Simulation summary

We ran r2SCAN on Y3Cu2Si4 (space group C2/m) and found that its absorption cross section per unit volume of a small sphere in water from 400 to 700 nm is 16 μm²/μm³ and its absorption cross section per unit volume of a small sphere in water from 700 to 1350 nm is 6.3 μm²/μm³.

We ran r2SCAN on Cu2Au5Al (space group Pbam) and found that its absorption cross section per unit volume of a small sphere in water from 400 to 700 nm is 25 μm²/μm³ and its absorption cross section per unit volume of a small sphere in water from 700 to 1350 nm is 1.7 μm²/μm³.

When RhTi6N4 (space group Cmcm) is calculated with r2SCAN, the absorption cross section per unit volume of a small sphere in water from 400 to 700 nm is 19 μm²/μm³ and the absorption cross section per unit volume of a small sphere in water from 700 to 1350 nm is 4.5 μm²/μm³.

We ran r2SCAN on LaRu2SbN (space group Cmcm) and found that its absorption cross section per unit volume of a small sphere in water from 400 to 700 nm is 13 μm²/μm³ and its absorption cross section per unit volume of a small sphere in water from 700 to 1350 nm is 4.9 μm²/μm³.

We ran r2SCAN on Tb5Tl3 (space group I4/mcm) and found that its absorption cross section per unit volume of a small sphere in water from 400 to 700 nm is 21 μm²/μm³ and its absorption cross section per unit volume of a small sphere in water from 700 to 1350 nm is 6.1 μm²/μm³.

When RhPd4Pt4 (space group I4/mmm) is calculated with r2SCAN, the absorption cross section per unit volume of a small sphere in water from 400 to 700 nm is 12 μm²/μm³ and the absorption cross section per unit volume of a small sphere in water from 700 to 1350 nm is 2.3 μm²/μm³.

We ran r²SCAN+rVV10 on In5Bi2Te (space group Cm) and found that its absorption cross section per unit volume of a small sphere in water from 400 to 700 nm is 9.6 μm²/μm³ and its absorption cross section per unit volume of a small sphere in water from 700 to 1350 nm is 3.1 μm²/μm³.

When Ca4Ir2Zn3 (space group C2/m) is calculated with r2SCAN, the absorption cross section per unit volume of a small sphere in water from 400 to 700 nm is 25 μm²/μm³ and the absorption cross section per unit volume of a small sphere in water from 700 to 1350 nm is 6.6 μm²/μm³.

We ran r2SCAN on Ta2NbSi6 (space group C222) and found that its absorption cross section per unit volume of a small sphere in water from 400 to 700 nm is 6.7 μm²/μm³ and its absorption cross section per unit volume of a small sphere in water from 700 to 1350 nm is 3.3 μm²/μm³.

When Au6SnSb (space group I4/mmm) is calculated with r2SCAN, the absorption cross section per unit volume of a small sphere in water from 400 to 700 nm is 13 μm²/μm³ and the absorption cross section per unit volume of a small sphere in water from 700 to 1350 nm is 3.3 μm²/μm³.

When YSc2Ru2 (space group P4/mbm) is calculated with r2SCAN, the absorption cross section per unit volume of a small sphere in water from 400 to 700 nm is 12 μm²/μm³ and the absorption cross section per unit volume of a small sphere in water from 700 to 1350 nm is 3.9 μm²/μm³.

When Ba3Au4Ga2 (space group C2/m) is calculated with r2SCAN, the absorption cross section per unit volume of a small sphere in water from 400 to 700 nm is 36 μm²/μm³ and the absorption cross section per unit volume of a small sphere in water from 700 to 1350 nm is 7.5 μm²/μm³.

We ran r2SCAN on La2YO3 (space group P-3m1) and found that its absorption cross section per unit volume of a small sphere in water from 400 to 700 nm is 60 μm²/μm³ and its absorption cross section per unit volume of a small sphere in water from 700 to 1350 nm is 4.9 μm²/μm³.

When SrCa5Mg6 (space group Cmmm) is calculated with r2SCAN, the absorption cross section per unit volume of a small sphere in water from 400 to 700 nm is 35 μm²/μm³ and the absorption cross section per unit volume of a small sphere in water from 700 to 1350 nm is 8.1 μm²/μm³.

We ran r2SCAN on Hf5Pd9P7 (space group Amm2) and found that its absorption cross section per unit volume of a small sphere in water from 400 to 700 nm is 14 μm²/μm³ and its absorption cross section per unit volume of a small sphere in water from 700 to 1350 nm is 4.5 μm²/μm³.

We ran r2SCAN on Rh2ZnGe (space group Fm-3m) and found that its absorption cross section per unit volume of a small sphere in water from 400 to 700 nm is 15 μm²/μm³ and its absorption cross section per unit volume of a small sphere in water from 700 to 1350 nm is 6.9 μm²/μm³.

We ran r2SCAN on TaNi2Pt (space group Cmcm) and found that its absorption cross section per unit volume of a small sphere in water from 400 to 700 nm is 7.9 μm²/μm³ and its absorption cross section per unit volume of a small sphere in water from 700 to 1350 nm is 2.8 μm²/μm³.

When TaRhSi (space group P21/m) is calculated with r2SCAN, the absorption cross section per unit volume of a small sphere in water from 400 to 700 nm is 10 μm²/μm³ and the absorption cross section per unit volume of a small sphere in water from 700 to 1350 nm is 3.2 μm²/μm³.

We ran r2SCAN on MnRhPdAl (space group I-4m2) and found that its absorption cross section per unit volume of a small sphere in water from 400 to 700 nm is 14 μm²/μm³ and its absorption cross section per unit volume of a small sphere in water from 700 to 1350 nm is 4.0 μm²/μm³.

When TiPd5Pt6 (space group Immm) is calculated with r2SCAN, the absorption cross section per unit volume of a small sphere in water from 400 to 700 nm is 11 μm²/μm³ and the absorption cross section per unit volume of a small sphere in water from 700 to 1350 nm is 2.7 μm²/μm³.

When Y6RhAu5 (space group Immm) is calculated with r2SCAN, the absorption cross section per unit volume of a small sphere in water from 400 to 700 nm is 30 μm²/μm³ and the absorption cross section per unit volume of a small sphere in water from 700 to 1350 nm is 6.7 μm²/μm³.

When Ca2ZnBiN (space group P4/mmm) is calculated with r2SCAN, the absorption cross section per unit volume of a small sphere in water from 400 to 700 nm is 9.5 μm²/μm³ and the absorption cross section per unit volume of a small sphere in water from 700 to 1350 nm is 6.7 μm²/μm³.

When LaZrTaIr2 (space group I-4m2) is calculated with r2SCAN, the absorption cross section per unit volume of a small sphere in water from 400 to 700 nm is 14 μm²/μm³ and the absorption cross section per unit volume of a small sphere in water from 700 to 1350 nm is 6.1 μm²/μm³.

We ran r2SCAN on ScTiCoRu (space group P4mm) and found that its absorption cross section per unit volume of a small sphere in water from 400 to 700 nm is 8.7 μm²/μm³ and its absorption cross section per unit volume of a small sphere in water from 700 to 1350 nm is 4.2 μm²/μm³.